Computed values

DFT-LDA predicts that AlAu2Zr (Fm-3m) has an enthalpy of formation of -0.63 eV/atom. r2SCAN meta-GGA gives CdMgS4Zn2 (P-42m) (-2% biaxial strain in the (001) plane) an atomic volume of 21.3 Å³/atom. DD-r²SCANH gives half-Heusler AsCoTi (at 16 GPa) a computed band gap of 1.84 eV. DFT (PBEsol) gives Ba6S3Se5Zr (Fmm2) an atomic volume of 34.2 Å³/atom. HSE06+D3(BJ) gives C2F6O6SSeZn (R3) an enthalpy of formation of -1.36 eV/atom. SevenNet-0 (machine-learned potential) predicts that IrMn7 (I4/mmm) has a bulk elastic modulus of 436 GPa. HSE06 hybrid DFT predicts that CGe4Si (Cm) has a near-Fermi-level density of states (DOS, window half-width ≈ 0.4 eV) of 0.024 states/eV per atom, a highest Γ-point phonon frequency of the simulation cell of 666.7 cm⁻¹ and a mixing enthalpy with respect to Imm2 Si5C and Imm2 Ge5C of 35.52 meV/atom. G0W0+BSE gives rock-salt NaCl (+2.4% biaxial strain in the (110) plane) an exciton binding energy (lowest direct state) of 0.862 eV, a lowest optically allowed excitonic transition energy of 7.026 eV and an index of refraction n at a wavelength of 589 nm accounting for electron-hole attraction of 1.660. Experiment gives unstrained NaCl (Fm-3m) an exciton binding energy of 900 meV (Frenkel exciton). Experiment gives unstrained NaCl (rock salt, Fm-3m) a refractive index of 1.54 (at 2000 nm).